Computed values

crystal & case & theory & remark & result \\
\hline
gas-phase reaction Mo(PhMe)2 → Mo(cyclo[C(CH2)CHCHCHCHCH])(PhMe) + H & - & rev-vdW-DF2//PBE0-D3(BJ) & not checked against measurements & reaction enthalpy at 298 K 357.6 kJ/mol \\
NH₂NH(ads) on CH₂CHCH₂-precovered Rh(111) with a CH₂CHCH₂ areal density of 2.0 × 10^14 cm⁻² & in-plane cell area 1.01 nm² & RPBE//rev-vdW-DF2 & the same calculation in rev-vdW-DF2 missed its lab check on clean surfaces & formation energy (against NH3(g) and H2(g)) 1.81 eV; change in adsorption energy from the clean surface (positive if weaker) 0.31 eV \\
gas-phase reaction S(OEt)2 → S(OH)(OEt) + C2H4 & - & ωB97M-V//PBE0-D3(BJ) in PySCF & not checked against measurements & reaction enthalpy at 298 K 71.6 kJ/mol \\
the reaction HCHO* → HCO* + H* on Ir(111) precovered with 3.9 CH per nm² & 1.03 nm² cell & RPBE//rev-vdW-DF2 & the saddle is mainly another motion than the bond's breaking & activation barrier from the adsorbed reactant 0.18 eV; reverse activation barrier from the separately adsorbed products 0.74 eV \\